Simulation summary

PET-OMAD-S (machine-learned potential) run on Sb2InSn [P4/mmm], -3% biaxial strain in the (001) plane finished: energy relative to the unstrained cell = 24.02 meV/atom, mean in-plane stress, positive in tension = -4.972 GPa
hybrid DFT (HSE06) run on In3GaNSb3 [Pm] (remark: doubtful: it includes the strain energy of another functional's geometry) finished: formation energy = 0.00 eV/atom